Calculated properties

crystal & space group & method & net moment [μB per atom] \\
\hline
tetragonal Sn2In4AuAg2 & I4/mmm & DFT (r2SCAN) & 0.00 \\
orthorhombic VYb2O4 & Pbca & r²SCAN+U & 0.14 \\
orthorhombic W2HI2Br3 & Ama2 & r²SCAN+U+rVV10 & 0.00 \\
rhombohedral Ni3W2Si & R-3m & DFT (r2SCAN) & 0.21 \\
Be2(PO4)F & C2/c & DFT (r2SCAN) & 0.00 \\
rhombohedral AgTl2SbSe4 & R3m & DFT (r2SCAN) & 0.00 \\
tetragonal GaCsS2 & I-42d & DFT-PBE & 0.00 \\
cubic CsClO3 & P213 & DFT-PBE & 0.00 \\